First-principles data

## luzonite AlGa3As4 [P-43m]
GGA-PBEsol results
remark: doubtful
mean electronic relative permittivity: 13.38
long-wavelength refractive index (mean over directions): 3.659

## SiGe3N4O2 [P1, #1]
GGA-PBEsol results
mean electronic relative permittivity: 3.897
long-wavelength refractive index (mean over directions): 1.974